[LDA] tetradymite-type Sb₂SeTe₂: formation energy per atom = -0.18 eV/atom
[PBEsol] In₆BAs₇ (space group #160): formation energy per atom = -0.01 eV/atom
[MACE-MPA-0 (machine-learned potential)] Cu₃PtY₂La₂ (space group #8): formation energy per atom = -0.47 eV/atom
[r²SCAN] Ag₂MgF₈ (space group #97): formation energy per atom = -1.87 eV/atom
[HSE06] ordered Mg₀.₂Hg₀.₈S (space group #156), P3m1 chemical order, 10% hetero-pairs (remark: doubtful: two programs disagree under PBEsol): formation energy per atom = -0.48 eV/atom
[r2SCAN-L] Ga₂SiSe (space group #39): formation energy per atom = -0.27 eV/atom
[HSE06] Cu₄Ti₃Nb₂ (space group #164): formation energy per atom = 0.15 eV/atom
[PET-OMAD-S+D3(BJ) (machine-learned potential)] Al₂CuLiSe₂S₂ (space group #5): formation energy per atom = -0.94 eV/atom